We ran harmonic transition-state theory on optB88-vdW//rev-vdW-DF2 on the reaction Ru(hfac)* → Ru(CF3C(O)CC(CF3)O)* + H* on Ru(0001) (hfac: hexafluoroacetylacetonate) (remark: the same calculation in rev-vdW-DF2 missed its lab check on barriers) and found that its log10 kf(200 °C) in s⁻¹ is 9.6, its log10 kf(300 °C) in s⁻¹ is 10.2, its log10 kf(400 °C) in s⁻¹ is 10.7 and its base-10 logarithm of the per-site reverse rate constant in s⁻¹ at 300 °C and unit coverages is 7.7.